DFT results

An In atom (bonded to 5 O; 3.16 Å from the defect) at an O vacancy (charge +2; the missing O was bonded to 3 In; nearest metals In at 2.5 Å, In at 2.9 Å, In at 3.2 Å, In at 3.6 Å and In at 3.8 Å) in amorphous In2O3 was studied in r²SCAN (remark: such values missed their lab check, which had only other elements; a learned potential made the glass; includes a lasting rearrangement of the glass; the sign means little, as η is near 1), where its ¹¹⁵In C_Q equals 334 MHz and its EFG asymmetry parameter η equals 0.90. Within HSE06, interstitial fluorine in amorphous indium gallium zinc oxide (In:Ga:Zn = 3:2:1) (at a site where it rests at charge -1 as a fluoride ion, with F bonded to In at 2.11 Å, Zn at 2.23 Å, In at 2.28 Å, Zn at 2.37 Å, Fermi level at the conduction band minimum, against ½F2) (remark: a learned potential made the glass; not checked against measurements; one site in one model) is found to have a defect formation energy, q = -1 of -2.51 eV. the gas-phase reaction Zr(NMe2)4(CO) → Zr(NMe2)4 + CO was studied in r²SCAN-D4//PBE0-D3(BJ) (remark: not checked against measurements), where its DH_298 (bond dissociation enthalpy) equals 24.7 kJ/mol. the aqueous oxidation of the Si-Si bond of SiH(GeH3)2-SiH3 (a cluster model of SiGe) by peracetic acid (3 further explicit waters, etchant at 1 mol/L, one-step oxidation) was studied in ωB97M-V/C-PCM//B3LYP-D4 (remark: this method missed its lab check; the change with temperature is unreliable), where its log10 k (Eyring, per bond, k in s⁻¹, 80 °C, 1 M etchant) equals -7.5. The band of the less bonded N-H stretch of hydrogen-bonded NH2 bonded to Al (one mode per cell) at the reacting site after the step N-H* + SiMe3(NMe2) → N-SiMe3* + HNMe2 on AlN(10-10) passivated with one NH2 group on every outermost Al and one H atom on every outermost N (0.9 nm² supercell) was studied in r²SCAN+rVV10 (remark: the product may have lower forms), where its band position (harmonic approximation) equals 3590 cm⁻¹ and its harmonic band position after H → D exchange equals 2635 cm⁻¹. Within r²SCAN, an O atom (neighbours Ga at 1.82 Å (which has 3 O), Ga at 1.87 Å (5 O), Ga at 1.93 Å (5 O); 6.1 Å from the defect) at an O vacancy holding one H (charge 0; as H on metal; the missing O was bonded to 3 Ga; nearest metals Ga at 1.8 Å, Ga at 1.8 Å, Ga at 1.9 Å, Ga at 3.1 Å and Ga at 3.7 Å) in amorphous Ga2O3 (remark: not checked against measurements; a learned potential made the glass; this form is never the stable one in HSE06) is found to have a ¹⁷O a_iso of -62.2 MHz, a ¹⁷O hyperfine tensor eigenvalue closest to zero of -51.6 MHz, a ¹⁷O hyperfine principal value (intermediate in magnitude) of -51.9 MHz and a ¹⁷O hyperfine coupling A_zz (largest-magnitude principal value) of -83.2 MHz. Within PBE0-D3(BJ)//ωB97X-D3(BJ), the gas-phase oxidative addition Rh(EtCp) + SiH4 → RhH(EtCp)(SiH3) (remark: the same calculation in ωB97M-V missed its lab check on activation energies) is found to have a relative enthalpy of the triplet transition state for step 2 of 2 at 298 K (separated reactants = 0) of -78.2 kJ/mol. Within HISS, a single oxygen vacancy with an added NH unit near the amorphous HfO2/amorphous In3GaZn2O8 heterointerface (0.5 Å into the a-In3GaZn2O8 from interface 1) (remark: one site in one model; a lower structure may be missing; not checked against measurements) is found to have a reaction energy of passivation referenced to N2 and H2 molecules (exothermic < 0), Fermi level at amorphous In3GaZn2O8 mid-gap of 0.04 eV and a ΔE_rxn for passivation from NH3 releasing H2 (exothermic negative), at mid-gap E_F of amorphous In3GaZn2O8 of 1.27 eV. interstitially dissolved B at the (110) twin boundary in NiSi of MnP type (1 solute atom per 0.68 nm²) was studied in RPBE (remark: not checked against measurements; the fracture surfaces are metastable), where its Rice-Wang strengthening energy per solute atom (positive = strengthening, negative = embrittling), solute in its most stable site on either fracture surface equals -1.32 eV. the gas-phase DI channel e⁻ + NI3 → 2e⁻ + NI2⁺ + I was studied in B2GP-PLYP-D3(BJ)//ωB97X-D3(BJ) (remark: not checked against measurements; a ground state's spin is unsure), where its thermochemical threshold at 0 K equals 9.95 eV. the iridium (211) surface with adsorbed NH2 (1.09 nm² surface supercell) was studied in optB88-vdW//rev-vdW-DF2, where its E_f per adsorbate at 0.9 nm⁻² (average, referenced to NH3(g) and H2(g)) equals -1.29 eV, its E_f per adsorbate at 3.7 nm⁻² (average, referenced to NH3(g) and H2(g)) equals -1.03 eV, its E_f per adsorbate at 5.5 nm⁻² (average, referenced to NH3(g) and H2(g)) equals -0.82 eV, its E_f per adsorbate at 7.3 nm⁻² (average, referenced to NH3(g) and H2(g)) equals -0.61 eV, its E_f per adsorbate at 9.1 nm⁻² (average, referenced to NH3(g) and H2(g)) equals -0.47 eV and its E_f per adsorbate at 11.0 nm⁻² (average, referenced to NH3(g) and H2(g)) equals -0.37 eV. Within HSE06, a Mo interstitial defect (Mo_i) in baddeleyite-type HfO2 (total magnetization (μB): 1 for q = -3, 0 for q = -4) (remark: one charge is never the lowest (negative U); the host also self-traps holes; such energies were too low in their lab check) is found to have a photon energy of vertical emission on hole capture at charge -4, if radiative of 4.62 eV. monoclinic ZrO2 of space group P21/c doped with Gd (6.25% of cation sites) and Ga (6.25% of cation sites), compensated by vacancies on 3.12% of O sites (0 GPa, Zr28Gd2Ga2O62 quasirandom supercell, single configuration) was studied in LDA (remark: not checked against measurements), where its ⟨ε_∞⟩ equals 5.14. A vacancy of Ge in diamond-cubic Ge [Fd-3m] (at the measured lattice, charge -3, spin 1/2, about C1 symmetry, nucleus: Ge with 3 Ge at 2.49 to 2.53 Å, with the most spin) was studied in PBEsol on HSE06 geometries (remark: probably depends on the cell's size; sensitive to the k-mesh), where its integrated spin magnetization in the atom's Voronoi volume equals 0.119 electrons. Within rev-vdW-DF2, the reaction RhO(Me-amd)* → RhO* + Me-amd* on Rh(111) (Me-amd: N,N'-dimethylacetamidinate) (remark: this method missed its lab check) is found to have an E_TS − E_IS, with the adsorbed reactant as initial state of 0.67 eV. a pair of neutral Ar and Kr atoms in vacuum (lowest-energy state found, zero impact parameter, as a function of c.m. collision energy) was studied in scalar-relativistic PBE0 (remark: the same calculation in r2SCAN missed its lab check on noble gases' repulsion below 80 eV), where its distance of closest approach at 1000 eV equals 0.537 angstrom and its distance of closest approach at 3000 eV equals 0.362 angstrom. the splitting of surface-bound SiCl3CH3 into surface-bound CH3 and SiCl3 on the Si-terminated (210) face of TiSi (b shortest, a longest) was studied in harmonic transition-state theory on rev-vdW-DF2 (remark: this method missed its lab check on barriers; a lower path, on which other bonds change too, may exist), where its log10 of the rate constant of the forward reaction in s⁻¹ at 200 °C equals -8.1, its log10 of the rate constant of the forward reaction in s⁻¹ at 300 °C equals -4.5, its log10 of the rate constant of the forward reaction in s⁻¹ at 400 °C equals -2.0, its common logarithm of the rate constant of the back reaction in s⁻¹ per site, at 300 °C and unit coverages equals -9.2 and its log10 of the reactive sticking probability at 300 °C equals -15.7. A H interstitial defect (H_i) in beta-Si3N4 (charge state -1, free-carrier scattering neglected, defect concentration 1 × 10²⁰ cm⁻³, directionally averaged) was studied in r²SCAN + T-matrix and Boltzmann transport (remark: this method missed its lab check on dopants that give free carriers; the defect's scattering is probably a little low; this method makes the pure crystal's conductivity far too high), where its excess thermal resistivity at room temperature equals 2.2 m K/kW. HCl on α-cristobalite SiO2(101) with 4.9 single silanols per nm² (non-dissociative adsorption, θ = 0.61 nm⁻²) was studied in r²SCAN+rVV10, where its Bader net charge on the adsorbed molecule or its fragments equals -0.02 e and its adsorption-induced change in vacuum level, ΔE_vac equals 0.07 eV. w-Al0.67Sc0.33N:La with La at 8.33% of cation sites (zero stress, single Al28Sc16La4N48 SQS, lowest-energy unconstrained switching path found, 48 f.u. reversed) was studied in r²SCAN+rVV10, where its volume per cation at the transition state equals 24.84 Å³, its lattice parameter ratio c/a of the transition-state structure equals 1.536 and its theoretical E_gap (at the transition state) equals 2.8 eV. crystalline InGaZnO4 (R3m) at a substitutional Hf doping level of 3.1×10²¹/cm³ (In-site fraction 25%) (periodically doped crystal, Ga and Zn segregated by layer, neutral dopants, cell held at the pristine r2SCAN size and shape, no spin-orbit interaction) was studied in r²SCAN (remark: not checked against measurements), where its ratio of doped to pristine band group velocity at the Fermi level, with supercell folding corrected for equals 0.93, its Bloch character of the unfolded band at the Fermi energy equals 91 %, its Hf character of the band at the Fermi surface equals 3.8 % and its wavefunction weight of the undoped band on the replaced atom at k_F equals 6.0 %. Within ωB97M-V//ωB97X-D3(BJ), the gas-phase dissociative ionization e⁻ + Ir(Me-amd)(cod) → Ir(cod)⁺ + Me-amd + 2 e⁻ (Me-amd: N,N'-dimethylacetamidinato, cod: 1,5-cyclooctadiene) (remark: not checked against measurements) is found to have a thermochemical threshold at 0 K of 10.67 eV. interstitial Cl in amorphous InGaZnO4 (at a site where it rests at charge -1 as a chloride ion, with Cl bonded to Zn at 2.42 Å, In at 2.95 Å, In at 2.96 Å, Fermi level at the conduction band minimum, against ½Cl2) was studied in DD-PBE0 (remark: a learned potential made the glass; not checked against measurements; one site in one model), where its defect formation energy, q = -1 equals -0.63 eV. KAu4In2 intermetallic [I4/mcm] (crystal structure from r2SCAN) was studied in LAK, where its v_F (Fermi-surface average) equals 9.91 ×10⁵ m/s.